First-principles data

| Crystal | Space group | Case | Method | Average outward breathing displacement of the defect's nearest neighbours [Å] | Maximum host-atom displacement [Å] |
|---|---|---|---|---|---|
| ordered SnS1.75Se0.25 | No. 160 | neutral Se on the S site (site 3 of 3), 24 atoms per supercell | DFT (LDA) | 0.014 | 0.021 |
| zinc-blende GaSb | F-43m | neutral Sb vacancy, 32-atom cell | DFT (PBE) | -0.154 | 0.662 |
| MnGa4 | No. 229 | neutral Ga vacancy, 30 atoms per supercell | DFT (PBE) | 0.091 | 0.211 |
| ordered CdSe0.625Te0.375 | No. 8 | neutral Se vacancy (site 3 of 5), 32 atoms per supercell | DFT (PBEsol) | -0.251 | 0.863 |
| ZrNbO4 | No. 115 | neutral Zr on the Nb site, 24 atoms per supercell | DFT (r2SCAN) | 0.027 | 0.278 |
| NbSiC2 | No. 186 | neutral C vacancy (4-fold site), 32 atoms per supercell | DFT (r2SCAN) | -0.014 | 0.472 |
| ordered WS0.25Se1.75 | No. 6 | neutral W vacancy (site 2 of 4), 24 atoms per supercell | r2SCAN+rVV10 | 0.015 | 0.450 |
| antiperovskite Y3TlC | No. 221 | neutral Y on the Tl site, 40 atoms per supercell | DFT (PBEsol) | 0.057 | 0.057 |
| ordered GaAs0.25Sb0.75 | No. 160 | neutral Ga vacancy (site 3 of 4), 32 atoms per supercell | DFT (PBEsol) | -0.362 | 0.400 |
| BaPbNb2O6 | No. 225 | neutral Pb on the Nb site, 30 atoms per supercell | DFT (PBEsol) | 0.232 | 0.886 |
| Zr4TiC5 | C2/m | neutral C vacancy (next to 2 Ti and 4 Zr), 30-atom cell | DFT (PBEsol) | 0.097 | 0.152 |
| Lu2FeAl3 | No. 166 | neutral Fe vacancy, 24 atoms per supercell | DFT (PBE) | 0.046 | 0.057 |